Simulation summary

| Crystal | Space group | Case | Method | Remark | Result |
|---|---|---|---|---|---|
| GeLi2Se4Zr | P2/m | phosphorus replacing selenium (next to 2 Ge, 3 Li and 1 Zr), x_P = 25% | r2SCAN | - | lattice parameter along the a axis 6.738 Å; cell parameter along the b axis 3.756 Å; c-axis lattice parameter 6.763 Å; average nearest-neighbor distance at the 6-coordinate dopant site 2.697 Å; change in average atomic volume -4.007 % |
| CoMn2TiO6 | R3 | Cd substituting for Mn (site 1 of 2), 1 in 8 | r2SCAN | - | lattice parameter along the a axis 5.066 Å; c-axis lattice parameter 13.85 Å; average nearest-neighbor distance at the 6-coordinate dopant site 2.262 Å; change in average atomic volume 1.657 % |
| Fr2MnCl4 | I4/mmm | O substituting for Cl (next to 2 Mn), 1 in 16 | PBEsol | - | lattice parameter along the a axis 5.078 Å; c-axis lattice parameter 16.83 Å; average nearest-neighbor distance at the 2-coordinate dopant site 1.810 Å; change in average atomic volume -1.486 % |
| Cu2Se3Si | Cmc2_1 | - | r2SCAN | - | lattice parameter along the a axis 11.56 Å; cell parameter along the b axis 6.717 Å; c-axis lattice parameter 6.399 Å |
| OsTeSe | P2/m | - | r2SCAN | - | lattice parameter along the a axis 5.153 Å; cell parameter along the b axis 3.954 Å; c-axis lattice parameter 6.235 Å; ρ 10.39 g/cc; mean nearest-neighbour (NN) spacing 2.543 Å; average distance from Os to its 6 nearest neighbors 2.567 Å |
| Cu2MgSe4Sn | P-42m | iodine replacing selenium, x_I = 6.25% | r2SCAN | - | lattice parameter along the a axis 5.845 Å; c-axis lattice parameter 5.769 Å; average nearest-neighbor distance at the 4-coordinate dopant site 2.848 Å; change in average atomic volume 2.683 % |
| Al4Np | C2/c | zinc replacing aluminum (12-fold site), substituted fraction x = 1/24 | PBEsol | not the ground state | lattice parameter along the a axis 7.476 Å; cell parameter along the b axis 13.70 Å; c-axis lattice parameter 4.399 Å; average nearest-neighbor distance at the 12-coordinate dopant site 2.998 Å; change in average atomic volume -0.083 % |
| Ag2Pt7 | P-31m | - | PBEsol | - | lattice parameter along the a axis 4.792 Å; c-axis lattice parameter 6.914 Å |
| Zn2Ta4SO11 | Pm | - | HSE06 | - | lattice parameter along the a axis 4.815 Å; cell parameter along the b axis 9.521 Å; c-axis lattice parameter 4.815 Å |
| Sc3TiN4 | Pm-3m | Cd substituting for Sc, 8.33% Cd | r2SCAN | - | lattice parameter along the a axis 4.452 Å; average nearest-neighbor distance at the 6-coordinate dopant site 2.321 Å; change in average atomic volume 1.243 % |
| CN2NbW2 | Amm2 | oxygen replacing nitrogen (next to 2 Nb and 4 W), x_O = 10% | r2SCAN | - | lattice parameter along the a axis 2.861 Å; cell parameter along the b axis 2.920 Å; c-axis lattice parameter 15.13 Å; average nearest-neighbor distance at the 6-coordinate dopant site 2.256 Å; change in average atomic volume 0.392 % |
| CsSnSb | P3m1 | - | r2SCAN | - | lattice parameter along the a axis 4.541 Å; c-axis lattice parameter 7.045 Å |
| V4SnC2Se | P-6m2 | B substituting for C, 1 in 8 | r2SCAN | - | lattice parameter along the a axis 3.152 Å; c-axis lattice parameter 11.98 Å; average nearest-neighbor distance at the 6-coordinate dopant site 2.114 Å; change in average atomic volume 0.343 % |
| GdIr2Si2 | I4/mmm | gallium replacing silicon, substituted fraction x = 1/10 | PBEsol | not the ground state | lattice parameter along the a axis 4.059 Å; c-axis lattice parameter 9.975 Å; average nearest-neighbor distance at the 5-coordinate dopant site 2.477 Å; change in average atomic volume 0.834 % |
| FeSi2Ti2 | C2/m | gallium replacing silicon (next to 3 Fe, 1 Si and 5 Ti), substituted fraction x = 1/12 | r2SCAN | - | lattice parameter along the a axis 9.314 Å; cell parameter along the b axis 3.788 Å; c-axis lattice parameter 8.933 Å; average nearest-neighbor distance at the 9-coordinate dopant site 2.539 Å; change in average atomic volume 0.813 % |
| AlAs3In4P2 | Cm | zinc replacing indium (site 2 of 4), substituted fraction x = 1/12 | r2SCAN | - | lattice parameter along the a axis 7.198 Å; cell parameter along the b axis 4.159 Å; c-axis lattice parameter 17.36 Å; average nearest-neighbor distance at the 4-coordinate dopant site 2.446 Å; change in average atomic volume -1.800 % |